Calculated properties

Within r²SCAN, a Zn atom (bonded to 4 O; 3.71 Å from the defect) at interstitial H (charge -1; as a hydroxyl; nearest metals Zn at 2.5 Å, Zn at 2.5 Å, Zn at 2.7 Å, Zn at 3.2 Å and Zn at 3.6 Å) in InGaZnO$_{4}$ (amorphous, low density, 5.53 g/cm³) (remark: such values missed their lab check; a learned potential made the glass; it may ionize in a larger cell; metals trap two of the electrons, and in HSE06 such forms are almost never as stable as charge +1; includes a lasting rearrangement of the glass) is found to have a zinc-67 quadrupolar coupling C_Q of 27.2 MHz and a quadrupolar asymmetry of 0.68.